{"compound": "As22Ba13Si6Sn8", "space_group": "I-42m, #121", "system": "H at an interstitial site (H_i)", "method": "HSE", "(-/+) level relative to the valence band maximum [eV]": 0.80, "(-/+) level's depth below the conduction band minimum [eV]": 0.38}
{"compound": "diamond (C)", "system": "C interstitial (C_i)", "method": "HSE", "(0/+) level relative to the valence band maximum [eV]": 1.69, "(0/+) level's depth below the conduction band minimum [eV]": 3.61, "(-/0) level relative to the valence band maximum [eV]": 3.53, "(-/0) level's depth below the conduction band minimum [eV]": 1.77}
{"compound": "GaSe2", "space_group": "P1, #1", "system": "I at the Se position (I_Se), site 1a at 0.4 0.49 0.43", "method": "HSE", "(0/+) level relative to the valence band maximum [eV]": 0.70, "(0/+) level's depth below the conduction band minimum [eV]": 0.90, "(-/0) level relative to the valence band maximum [eV]": 1.22, "(-/0) level's depth below the conduction band minimum [eV]": 0.38}
{"compound": "HgTe4Zn3", "space_group": "Pmn21, #31", "system": "Zn interstitial (Zn_i)", "method": "HSE", "remark": "further charges may be stable", "(+/2+) level relative to the valence band maximum [eV]": 0.71, "(+/2+) level's depth below the conduction band minimum [eV]": 0.94, "(0/+) level relative to the valence band maximum [eV]": 0.91, "(0/+) level's depth below the conduction band minimum [eV]": 0.74}
{"compound": "ZnSiAsP", "space_group": "Cc", "system": "As vacancy", "method": "HSE", "(0/+) level relative to the valence band maximum [eV]": 0.70, "(0/+) level's depth below the conduction band minimum [eV]": 1.11, "(-/0) level relative to the valence band maximum [eV]": 1.12, "(-/0) level's depth below the conduction band minimum [eV]": 0.69}
{"compound": "baddeleyite-type NOTa", "system": "Ta interstitial (Ta_i)", "method": "r2SCAN with HSE06 band edges", "remark": "further charges may be stable", "(4+/5+) level relative to the valence band maximum [eV]": 1.22, "(4+/5+) level's depth below the conduction band minimum [eV]": 1.91, "(3+/4+) level relative to the valence band maximum [eV]": 1.56, "(3+/4+) level's depth below the conduction band minimum [eV]": 1.56, "(2+/3+) level relative to the valence band maximum [eV]": 2.12, "(2+/3+) level's depth below the conduction band minimum [eV]": 1.01}
{"compound": "Li4Nb3O12Ta", "space_group": "R3, #146", "system": "Tm at the Li position (Tm_Li), site 3a at 0 0 0.5", "method": "HSE", "remark": "further charges may be stable; 4f levels left out", "(+/2+) level relative to the valence band maximum [eV]": 4.16, "(+/2+) level's depth below the conduction band minimum [eV]": 0.96}
{"compound": "La2Zr2O7", "space_group": "C2/m", "system": "Mn on Zr's site", "method": "HSE", "(2-/-) level relative to the valence band maximum [eV]": 3.33, "(2-/-) level's depth below the conduction band minimum [eV]": 2.31}
{"compound": "HfO4Sn", "space_group": "Cmmm, #65", "system": "Hf interstitial (Hf_i)", "method": "HSE", "(2+/4+) level relative to the valence band maximum [eV]": 2.66, "(2+/4+) level's depth below the conduction band minimum [eV]": 1.46}
{"compound": "o-HfO2", "space_group": "Pca21, #29", "system": "pair made of Ti at the Hf position and Zr at the Hf position (Ti_Hf–Zr_Hf)", "method": "PBE0", "(+/2+) level relative to the valence band maximum [eV]": 0.78, "(0/+) level relative to the valence band maximum [eV]": 0.90, "(-/0) level relative to the valence band maximum [eV]": 4.10, "(2-/-) level relative to the valence band maximum [eV]": 5.58}
{"compound": "S3Zr", "space_group": "P21/m, #11", "system": "F at the S position (F_S), site 2e at 0.74 0.25 0.45", "method": "r2SCAN+rVV10 with HSE06 band edges", "(0/+) level relative to the valence band maximum [eV]": 1.86, "(0/+) level's depth below the conduction band minimum [eV]": 0.12}
{"compound": "alpha-quartz O2Si", "space_group": "P3221, #154", "system": "Si vacancy (V_Si)", "method": "HSE", "remark": "the host may rearrange around v_Si(-2); v_Si(-3) may not be converged", "(3-/2-) level relative to the valence band maximum [eV]": 5.40, "(3-/2-) level's depth below the conduction band minimum [eV]": 2.39}
{"compound": "wolframite-type MgMoO4", "system": "Nb at the Mo position (Nb_Mo)", "method": "DD-RSH-CAM", "(-/0) level relative to the valence band maximum [eV]": 2.14, "(-/0) level's depth below the conduction band minimum [eV]": 2.91}
{"compound": "scheelite-type SrMoO4", "space_group": "I41/a", "system": "F on O's site", "method": "HSE", "(0/+) level relative to the valence band maximum [eV]": 3.65, "(0/+) level's depth below the conduction band minimum [eV]": 1.59}
{"compound": "Au3ScO6", "space_group": "P-1", "system": "Zr on Sc's site", "method": "DD-RSH-CAM", "remark": "further charges may be stable", "(0/+) level relative to the valence band maximum [eV]": 2.43, "(0/+) level's depth below the conduction band minimum [eV]": 0.93}
{"compound": "B4 OZn", "system": "O vacancy (V_O)", "method": "r2SCAN with HSE06 band edges", "remark": "further charges may be stable", "(0/2+) level relative to the valence band maximum [eV]": 1.50, "(0/2+) level's depth below the conduction band minimum [eV]": 1.03}
{"compound": "LaSe2", "space_group": "P21/c, #14", "system": "Cl at the Se position (Cl_Se), site 4e at 0.13 0.74 0.13", "method": "HSE", "remark": "further charges may be stable", "(0/+) level relative to the valence band maximum [eV]": 0.68, "(0/+) level's depth below the conduction band minimum [eV]": 0.00}
{"compound": "ZnInGaO4", "space_group": "R3m", "system": "Mn on Ga's site", "method": "HSE", "remark": "further charges may be stable", "(0/+) level relative to the valence band maximum [eV]": 0.39, "(0/+) level's depth below the conduction band minimum [eV]": 2.64}
{"compound": "BN", "space_group": "F-43m, #216", "system": "pair made of S at the N position and H at an interstitial site (S_N–H_i)", "method": "PBE0", "remark": "S_N–H_i(+2) is lower with its parts further apart", "(0/2+) level relative to the valence band maximum [eV]": 2.91}
{"compound": "2H-MoTe2", "space_group": "P63/mmc", "system": "Co on Mo's site", "method": "r2SCAN+rVV10 with HSE06 band edges", "(0/+) level relative to the valence band maximum [eV]": 0.35, "(0/+) level's depth below the conduction band minimum [eV]": 0.83, "(-/0) level relative to the valence band maximum [eV]": 0.76, "(-/0) level's depth below the conduction band minimum [eV]": 0.42, "(2-/-) level relative to the valence band maximum [eV]": 1.14, "(2-/-) level's depth below the conduction band minimum [eV]": 0.04}
{"compound": "BaAl4O7", "space_group": "Pnma", "system": "interstitial O", "method": "HSE", "remark": "further charges may be stable", "(0/+) level relative to the valence band maximum [eV]": 1.09, "(0/+) level's depth below the conduction band minimum [eV]": 4.95, "(2-/0) level relative to the valence band maximum [eV]": 2.71, "(2-/0) level's depth below the conduction band minimum [eV]": 3.32}
{"compound": "N8O6P6Sr3", "space_group": "P-3, #147", "system": "H at an interstitial site (H_i)", "method": "HSE", "(-/+) level relative to the valence band maximum [eV]": 2.90, "(-/+) level's depth below the conduction band minimum [eV]": 3.11}
{"compound": "monoclinic Nb2O6Sr", "system": "W at the Nb position (W_Nb), site 4e at 0.01 0.53 0.14", "method": "DD-RSH-CAM", "remark": "further charges may be stable", "(0/+) level relative to the valence band maximum [eV]": 4.58, "(0/+) level's depth below the conduction band minimum [eV]": 1.04}
{"compound": "hafnon (HfO4Si)", "system": "pair made of F at the O position and La at the Hf position (F_O–La_Hf)", "method": "PBE0", "remark": "the host may rearrange around F_O–La_Hf(-2)", "(2-/0) level relative to the valence band maximum [eV]": 6.21}
{"compound": "Ge3N4", "space_group": "P31c", "system": "Ge vacancy, site 6c at 0.09 0.83 0.3", "method": "r2SCAN with HSE06 band edges", "remark": "further charges may be stable", "(0/2+) level relative to the valence band maximum [eV]": 0.95, "(0/2+) level's depth below the conduction band minimum [eV]": 2.84, "(-/0) level relative to the valence band maximum [eV]": 2.65, "(-/0) level's depth below the conduction band minimum [eV]": 1.15, "(2-/-) level relative to the valence band maximum [eV]": 2.80, "(2-/-) level's depth below the conduction band minimum [eV]": 1.00}
{"compound": "HgCd3S4", "space_group": "P-43m", "system": "S vacancy", "method": "HSE", "(0/2+) level relative to the valence band maximum [eV]": 1.17, "(0/2+) level's depth below the conduction band minimum [eV]": 0.50}
{"compound": "HfO4Zr", "space_group": "Pc, #7", "system": "pair made of La at the Hf position and Mg at the Hf position (La_Hf–Mg_Hf), an ordered alloy", "method": "HSE", "remark": "the host may rearrange around La_Hf–Mg_Hf(+2); the host may rearrange around La_Hf–Mg_Hf(+1)", "(+/2+) level relative to the valence band maximum [eV]": 0.40, "(+/2+) level's depth below the conduction band minimum [eV]": 5.19}
{"compound": "cubic Sc2O3", "space_group": "Ia-3", "system": "interstitial Ru", "method": "HSE", "remark": "further charges may be stable", "(3+/4+) level relative to the valence band maximum [eV]": 0.44, "(3+/4+) level's depth below the conduction band minimum [eV]": 5.28, "(2+/3+) level relative to the valence band maximum [eV]": 1.43, "(2+/3+) level's depth below the conduction band minimum [eV]": 4.28, "(+/2+) level relative to the valence band maximum [eV]": 4.03, "(+/2+) level's depth below the conduction band minimum [eV]": 1.69}
{"compound": "RbNa2TmF6", "space_group": "#146", "system": "Ho atom occupying a Na lattice site, 3a site at (0, 0, 0.22)", "method": "HSE", "remark": "further charges may be stable; 4f levels left out", "(0/2+) level relative to the valence band maximum [eV]": 7.06, "(0/2+) level's depth below the conduction band minimum [eV]": 1.47}
{"compound": "In3GaP4", "space_group": "P-43m", "system": "V on Ga's site", "method": "HSE", "(-/0) level relative to the valence band maximum [eV]": 1.49, "(-/0) level's depth below the conduction band minimum [eV]": 0.08}
{"compound": "RuMo2Se4", "space_group": "P-1", "system": "Br on Se's site, site 2i at 0.28 0.79 0.78", "method": "DD-RSH-CAM", "(0/+) level relative to the valence band maximum [eV]": 0.87, "(0/+) level's depth below the conduction band minimum [eV]": 0.03}
{"compound": "Ba2Hf3O8", "space_group": "C2/m, #12", "system": "Ba-on-Hf antisite defect (Ba_Hf), site 4h at 0 0.26 0.5", "method": "HSE", "(2-/-) level relative to the valence band maximum [eV]": 1.35, "(2-/-) level's depth below the conduction band minimum [eV]": 4.35}